Computed values

[HSE06] GeInN2Ti4 [P-6m2, hexagonal], S_N center, 1 in 8 (remark: doubtful: it includes the strain energy of another functional's geometry): energy of substitution = 2.35 eV
[r²SCAN] Al3FeZr2 [R-3m, rhombohedral], Sc_Zr center, 1 in 8: energy of substitution = 0.10 eV
[LDA] Cd3Te7Zn4 [P1, triclinic], Bi_Te center (site 3 of 7), 1 in 14 (remark: doubtful: it includes the strain energy of another functional's geometry): energy of substitution = 1.68 eV
[r2SCAN+rVV10] AuFeO6Sr2 [R-3, rhombohedral], La_Sr center, 1 in 6 (remark: not the ground state): energy of substitution = -2.82 eV
[HSE06] HfN4NbTi2 [P4mm, tetragonal], C_N center (next to 1 Hf, 4 Nb and 1 Ti), 1 in 16 (remark: doubtful): energy of substitution = 0.77 eV
[SG4] CHfSZr [P-3m1, trigonal], Br_S center, 1 in 8 (remark: doubtful: it includes the strain energy of another functional's geometry): energy of substitution = 2.24 eV
[r²SCAN] Ta3In [Pm-3n], Ag substituting for In, 1 in 8: energy of substitution = 0.83 eV
[LDA] InAl3N2P2 [P3m1], Si substituting for Al (site 2 of 3), 1 in 12 (remark: doubtful: it includes the strain energy of another functional's geometry): energy of substitution = 2.14 eV